Simulation summary

* clean (0001) surface of ruthenium, (2,4-dimethylpentadienyl)(ethylcyclopentadienyl)ruthenium adsorbed on a full inhibitor layer of (dimethylamino)trimethylsilane (bound by SiMe3(NMe2) → SiC5H14N* + ½ H2; 1.9 per nm²), less one molecule per cell,, simulation cell cross-section 1.57 nm²: r2SCAN+rVV10 shortest hydrogen–ruthenium distance, from the molecule to the surface 2.04 angstrom, vertical position of the precursor's Ru atom relative to the topmost non-hydrogen atom of the unperturbed layer, positive above -0.2 angstrom, net charge of the adsorbed molecule by Bader charge analysis -0.04 e
* monoclinic hafnium(IV) oxide [P21/c], Cu in an interstitial position, charge +2, spin 1/2, about Ci symmetry, nucleus: O with 1 Cu at 1.90 Å and 3 Hf at 2.14 to 2.20 Å, 1.9 Å from the atom with the most spin, mean of 2 alike: r2SCAN on HSE06 geometries (remark: in a test radical the isotropic part was over 25% off the all-electron value) ¹⁷O A_iso -35.9 MHz, anisotropic ¹⁷O hyperfine coupling constant b (A∥ = a + 2b) -18.6 MHz
* Si substituting for Al at the Σ5 (210)[001] symmetric tilt grain boundary in NiAl with the CsCl structure, on an Al site at a distance of 3.5 Å from the grain boundary plane, 1 solute atom per 0.73 nm² of boundary: r²SCAN (remark: not checked against measurements) E_seg relative to a substitutional site in bulk NiAl (negative if bound) -0.15 eV
* bare W(110), ordered monolayer of the alkyne C8H6 (R-C≡CH → RCC* + ½ H2, R = phenyl), 4.72 molecules per nm², 2 per cell: r2SCAN+rVV10 on rev-vdW-DF2 geometries (remark: this kind of calculation missed its lab check; such changes were mostly too negative) WF shift vs. uncoated substrate -1.16 eV
* In-Ga-Zn oxide (amorphous, 5:1:6 metal atomic ratio), O atom (bonded to 2 In and 2 Zn; 2.70 Å from the defect) at an O vacancy holding one H (charge +1; as H on metal; the missing O was bonded to 2 In and 2 Zn; nearest metals Zn at 1.9 Å, In at 2.0 Å, In at 2.2 Å, Zn at 2.4 Å and Zn at 3.0 Å): r²SCAN (remark: such values missed their lab check; a learned potential made the glass; the sign means little, as η is near 1) ¹⁷O quadrupolar coupling constant C_Q 1.84 MHz, EFG tensor asymmetry 0.93
* substitutional fluorine impurity (F_O) in amorphous In-Ga-Zn-O of composition In:Ga:Zn = 1:1:4, at the oxygen site bound to gallium at 1.85 and 1.85 Å and to zinc at 1.92 Å before defect formation: HSE (remark: a learned potential made the glass; not checked against measurements; one site in one model) energy change on filling the oxygen vacancy from ½F2 (charge 0 before and +1 after, Fermi level at the conduction band edge, negative if favourable) -4.40 eV, energy change on filling the oxygen vacancy from ½F2 (charge +2 before and +1 after, Fermi level at the conduction band edge, negative if favourable) -4.69 eV
* free pair of neutral iron and silver atoms, lowest state found, referenced to the free atoms: scalar-relativistic Hartree-Fock (remark: not checked against measurements) two-body interaction energy at 0.3 Å separation 7857.8 eV, two-body interaction energy at 0.35 Å separation 5282.5 eV, two-body interaction energy at 0.4 Å separation 3674.3 eV, two-body interaction energy at 0.45 Å separation 2639.7 eV, two-body interaction energy at 0.5 Å separation 1946.9 eV, two-body interaction energy at 0.6 Å separation 1037.2 eV
* regular Si-O bond near the interface of SiO2 on the polar faces of Al0.25Ga0.75N, 1.6 Å into the amorphous SiO2 from interface 1, the metal face, (0001), of Al0.25Ga0.75N against SiO2, total charge 0, reaction: Si-O + H2 → Si-H + H-O: HISS + transition-state theory with a kT/h prefactor (remark: one path at one site in one model; may include a change elsewhere in the stack; not checked against measurements) log10(kf/s⁻¹) with zero-point energy correction at 125 °C -3.8, log10(kf/s⁻¹) with zero-point energy correction at 400 °C 3.3, log10 of the ZPE-corrected reverse rate constant in s⁻¹ at 125 °C -6.8, log10 of the ZPE-corrected reverse rate constant in s⁻¹ at 400 °C 1.5
* amorphous Ga-Zn oxide (Ga:Zn = 1:5), O atom (bonded to 1 Ga and 3 Zn; to 2 Ga and 2 Zn without the defect; 2.19 Å from the defect) at an O vacancy (charge +2; the missing O was bonded to 1 Ga and 3 Zn; nearest metals Zn at 2.1 Å, Zn at 2.2 Å, Zn at 2.3 Å, Ga at 2.4 Å and Zn at 3.5 Å): HSE06 on r2SCAN geometries (remark: such values missed their lab check; a learned potential made the glass; includes a lasting rearrangement of the glass) ¹⁷O quadrupolar coupling constant C_Q 3.67 MHz
* gaseous ClO2⁺, singlet, cation of: chlorine dioxide: ωB97X-D3(BJ) vibrational zero-point energy 0.202 eV
* HF2⁻ attack on a GeF3-SiH3 cluster representing SiGe with Ge–Si bond rupture in aqueous medium, 3 additional explicit H₂O, etchant at 1 mol L⁻¹, associative reaction path: ωB97M-V/SMD//B3LYP-D4 (remark: this method missed its lab check) electronic energy change on forming the reactant complex from the isolated reactants -28.0 kJ/mol, ΔE_elec of the first intermediate (adduct) vs. separated reactants -75.7 kJ/mol, electronic energy of the second transition state relative to the separated reactants (Ge-F forms and H transfer) -64.1 kJ/mol, electronic energy change on forming the second intermediate (an adduct) from the isolated reactants -74.4 kJ/mol, electronic energy of TS3 (Ge–Si bond cleavage and H transfer) relative to separated reactants 71.5 kJ/mol, relative electronic energy of the product complex (separated reactants set to zero) -110.3 kJ/mol
* the gas-phase dissociative ionization e⁻ + n-C3F7OCF=CF2 → CF3CFCF2OCFCF2⁺ (rearranged) + F + 2 e⁻, parent molecule: perfluoro(propyl vinyl ether): PBE0-D3(BJ)//ωB97X-D3(BJ) (remark: a ground state's spin is unsure) thermochemical threshold at 0 K 13.93 eV